Calculations on the bond scission of adsorbed OCCH2CC(O)O that gives CCH2CC(O)O* and O* on iridium (100) with harmonic transition-state theory on rev-vdW-DF2 (remark: this method missed its lab check on barriers) yield a base-10 logarithm of the forward reaction rate constant in s⁻¹ at 200 °C of 1.8, a base-10 logarithm of the forward reaction rate constant in s⁻¹ at 300 °C of 3.6, a base-10 logarithm of the forward reaction rate constant in s⁻¹ at 400 °C of 4.8 and a log10 k_b (s⁻¹ per site, unit coverages) at 300 °C of 3.4.
Calculations on the reaction Ru(CH2CHCHCH2)(PhEt)* → Ru(cyclo[C(CHCH3)CHCHCHCHCH])(CH2CHCHCH2)* + H* on Ru(10-11) (PhEt: ethylbenzene) with harmonic transition-state theory on rev-vdW-DF2 (remark: this method missed its lab check on barriers; an adsorbate's ring lies on the surface, and has nearly left its metal) yield a base-10 logarithm of the forward reaction rate constant in s⁻¹ at 200 °C of 7.8, a base-10 logarithm of the forward reaction rate constant in s⁻¹ at 300 °C of 8.6 and a base-10 logarithm of the forward reaction rate constant in s⁻¹ at 400 °C of 9.2.
With harmonic transition-state theory on r2SCAN+rVV10//rev-vdW-DF2, we obtain for the reaction Rh(acac)(cod)* + O* → Rh(cod)* + CH3C(O)2CHC(CH3)O* on Rh(111) precovered with 5.1 O per nm² (1.57 nm² cell, acac: acetylacetonate, cod: 1,5-cyclooctadiene) (remark: the same calculation in rev-vdW-DF2 missed its lab check on clean surfaces' barriers; the barrier may be far too high, as the path may not begin at the reactant's lowest pose; the barrier may be too low, as DFT didn't follow the whole path; DFT didn't follow the whole path; the slab's lower magnetic state isn't used; may be too fast, as any rise to the separated fragments isn't counted) a log10(k_f/s⁻¹) at 200 °C, per site at unit coverages of -5.5, a log10(k_f/s⁻¹) at 300 °C, per site at unit coverages of -2.3 and a log10(k_f/s⁻¹) at 400 °C, per site at unit coverages of 0.0.
Calculations on bond scission in (CH3)2NNH2* to give N(CH3)2* and NH2* on Mo(110) with a pre-existing CH2CHCH2 adlayer of density 2.7 nm⁻² (A = 1.12 nm²) with harmonic transition-state theory on RPBE//rev-vdW-DF2 (remark: the layer rearranges into a higher form than its reference, and a lower one may exist; may be too fast, as any rise to the separated fragments isn't counted) yield a base-10 logarithm of the forward reaction rate constant in s⁻¹ at 200 °C of 6.4, a base-10 logarithm of the forward reaction rate constant in s⁻¹ at 300 °C of 7.5 and a base-10 logarithm of the forward reaction rate constant in s⁻¹ at 400 °C of 8.3.